Calculated properties

At the r²SCAN level, LaRuRh (Imma) shows an enthalpy of formation of -0.45 eV/atom.

According to GGA-PBEsol, ordered CoAl0.75Ga0.25Ge (I4mm) has an enthalpy of formation of -0.35 eV/atom.

According to vdW-DF-cx, TaNb2Pt3 (P4/mmm) (remark: doubtful: it includes the strain energy of another functional's geometry) has an enthalpy of formation of -0.67 eV/atom.

At the HSE06 level, Sc2RuCo (Fm-3m) shows an enthalpy of formation of -0.49 eV/atom.

At the r²SCAN level, ZrMoNi2Ge4 (P4mm) shows an enthalpy of formation of -0.35 eV/atom.

At the GGA-PBEsol level, RbKZn2P2 (P-3m1) shows an enthalpy of formation of -0.43 eV/atom.

According to MACE-MPA-0 (machine-learned potential), Ba2Sr2P2O (I4/mmm) has an enthalpy of formation of -1.58 eV/atom.

According to HSE06, HfCuAl (P4/nmm) has an enthalpy of formation of -0.26 eV/atom.

According to GGA-PBEsol, WRuIr2 (I4/mmm) has an enthalpy of formation of -0.23 eV/atom.

According to r²SCAN, Mg2Pd3Sn (P-3m1) has an enthalpy of formation of -0.70 eV/atom.

At the SevenNet-0 (machine-learned potential) level, Cs2RbGaF6 (R-3) shows an enthalpy of formation of -2.79 eV/atom.

According to OFR2, TiMoRu2 (Cmcm) (remark: doubtful: it includes the strain energy of another functional's geometry) has an enthalpy of formation of -0.29 eV/atom.